DFT results

Formula	Case	Theory	Remark	Result
elementary step Ni(cyclo[CCHCHCHCH])(NO)* → Ni(NO)* + cyclo[CCHCHCHCH]* over NiSi2(111) with Si termination	-	harmonic transition-state theory on RPBE//rev-vdW-DF2	-	log10 of the rate constant of the forward reaction in s⁻¹ at 200 °C 6.1; log10 of the rate constant of the forward reaction in s⁻¹ at 300 °C 7.8; log10 of the rate constant of the forward reaction in s⁻¹ at 400 °C 9.0; log10(k_rev/s⁻¹) at 300 °C, per site at unit coverages 7.2
the reaction TiBr4* → TiBr3* + Br* on Si-terminated C54-TiSi2(111) precovered with 10.3 Cl per nm²	1.36 nm² cell	harmonic transition-state theory on rev-vdW-DF2	this method missed its lab check on clean surfaces' barriers; the surface itself rearranges; the layer rearranges into a lower form than its reference; it may split as it lands; the layer has a lower arrangement that the search missed; the saddle has no imaginary mode on a rigid slab; counts from the reactant's rearranged layer; the top may be too high, as its layer is in a higher form than the reactant's; may include a further rebuilding of the surface; may be too fast, as any rise to the separated fragments isn't counted	log10 of the rate constant of the forward reaction in s⁻¹ at 200 °C 1.3; log10 of the rate constant of the forward reaction in s⁻¹ at 300 °C 3.1; log10 of the rate constant of the forward reaction in s⁻¹ at 400 °C 4.4
dissociation of adsorbed BBr into adsorbed B and Br on Mo(110)	-	harmonic transition-state theory on rev-vdW-DF2	this method missed its lab check on barriers	log10 of the rate constant of the forward reaction in s⁻¹ at 200 °C 11.5; log10 of the rate constant of the forward reaction in s⁻¹ at 300 °C 11.6; log10 of the rate constant of the forward reaction in s⁻¹ at 400 °C 11.7; log10(k_rev/s⁻¹) at 300 °C, per site at unit coverages 4.3
the reaction CO* → C* + O* on Si-terminated IrSi(011) (axes b < a < c)	-	harmonic transition-state theory on rev-vdW-DF2	this method missed its lab check on barriers	log10 of the rate constant of the forward reaction in s⁻¹ at 200 °C -13.0; log10 of the rate constant of the forward reaction in s⁻¹ at 300 °C -8.5; log10 of the rate constant of the forward reaction in s⁻¹ at 400 °C -5.4; log10(k_rev/s⁻¹) at 300 °C, per site at unit coverages 7.6; log10 γ at 300 °C, γ = reaction probability per gas-surface collision -12.1
Al(CH3CH(CH2)CH3)3F* → Al(CH3CH(CH2)CH3)3* + F* on the Al-terminated RuAl(100) surface	-	harmonic transition-state theory on r²SCAN+rVV10//rev-vdW-DF2	the same calculation in rev-vdW-DF2 missed its lab check on barriers; only an estimate, as no saddle converged	log10 of the rate constant of the forward reaction in s⁻¹ at 200 °C -7.1; log10 of the rate constant of the forward reaction in s⁻¹ at 300 °C -3.4; log10 of the rate constant of the forward reaction in s⁻¹ at 400 °C -0.8; log10(k_rev/s⁻¹) at 300 °C, per site at unit coverages 2.4
reaction AlH(acac)* → Al(acac)* + H* on Ru(0001)	acac: acetylacetonate	harmonic transition-state theory on r²SCAN+rVV10//rev-vdW-DF2	the same calculation in rev-vdW-DF2 missed its lab check on barriers	log10 of the rate constant of the forward reaction in s⁻¹ at 200 °C 12.9; log10 of the rate constant of the forward reaction in s⁻¹ at 300 °C 13.1; log10 of the rate constant of the forward reaction in s⁻¹ at 400 °C 13.1; log10(k_rev/s⁻¹) at 300 °C, per site at unit coverages 12.6
cyclo[CH2CH2CH2CH2CH](ads) → cyclo[CH2CH2CH2CHCH](ads) + H(ads) over Al-terminated Al3Ta (110)	-	harmonic transition-state theory on rev-vdW-DF2	this method missed its lab check on barriers	log10 of the rate constant of the forward reaction in s⁻¹ at 200 °C 3.2; log10 of the rate constant of the forward reaction in s⁻¹ at 300 °C 4.9; log10 of the rate constant of the forward reaction in s⁻¹ at 400 °C 6.2; log10(k_rev/s⁻¹) at 300 °C, per site at unit coverages 10.4
SiCl3OH(ads) → SiCl2OH(ads) + Cl(ads) on hexagonal MoSi2(10-11) (Si termination)	-	harmonic transition-state theory on r²SCAN+rVV10//rev-vdW-DF2	the same calculation in rev-vdW-DF2 missed its lab check on barriers	log10 of the rate constant of the forward reaction in s⁻¹ at 200 °C 1.1; log10 of the rate constant of the forward reaction in s⁻¹ at 300 °C 3.0; log10 of the rate constant of the forward reaction in s⁻¹ at 400 °C 4.3; log10(k_rev/s⁻¹) at 300 °C, per site at unit coverages -6.4; log10 γ at 300 °C, γ = reaction probability per gas-surface collision -9.1
elementary step C2H4* → CH2CH* + H* at the Al/Co-terminated (110) surface of CoAl	-	harmonic transition-state theory on r²SCAN+rVV10//rev-vdW-DF2	the same calculation in rev-vdW-DF2 missed its lab check on barriers; the slab's lower magnetic state isn't used	log10 of the rate constant of the forward reaction in s⁻¹ at 200 °C 11.1; log10 of the rate constant of the forward reaction in s⁻¹ at 300 °C 11.5; log10 of the rate constant of the forward reaction in s⁻¹ at 400 °C 11.8; log10(k_rev/s⁻¹) at 300 °C, per site at unit coverages 8.3; log10 γ at 300 °C, γ = reaction probability per gas-surface collision 0.0
N2H4(ads) → NH2NH(ads) + H(ads) on the Ir(211) surface	-	harmonic transition-state theory on RPBE//rev-vdW-DF2	-	log10 of the rate constant of the forward reaction in s⁻¹ at 200 °C 6.7; log10 of the rate constant of the forward reaction in s⁻¹ at 300 °C 7.8; log10 of the rate constant of the forward reaction in s⁻¹ at 400 °C 8.6; log10(k_rev/s⁻¹) at 300 °C, per site at unit coverages 3.9; log10 γ at 300 °C, γ = reaction probability per gas-surface collision -0.1
the reaction HiPr-amd* → iPr-amd* + H* on Ni/Si-terminated NiSi(111)	HiPr-amd: N,N'-diisopropylacetamidine, iPr-amd: N,N'-diisopropylacetamidinate	harmonic transition-state theory on rev-vdW-DF2	this method missed its lab check on barriers	log10 of the rate constant of the forward reaction in s⁻¹ at 200 °C 8.5; log10 of the rate constant of the forward reaction in s⁻¹ at 300 °C 9.3; log10 of the rate constant of the forward reaction in s⁻¹ at 400 °C 9.9; log10(k_rev/s⁻¹) at 300 °C, per site at unit coverages 4.6; log10 γ at 300 °C, γ = reaction probability per gas-surface collision 0.0
the reaction NH3* → NH2* + H* on Al/Ir-terminated IrAl(110)	-	harmonic transition-state theory on rev-vdW-DF2	this method missed its lab check on barriers	log10 of the rate constant of the forward reaction in s⁻¹ at 200 °C 3.3; log10 of the rate constant of the forward reaction in s⁻¹ at 300 °C 4.9; log10 of the rate constant of the forward reaction in s⁻¹ at 400 °C 6.1; log10(k_rev/s⁻¹) at 300 °C, per site at unit coverages 2.5; log10 γ at 300 °C, γ = reaction probability per gas-surface collision -3.1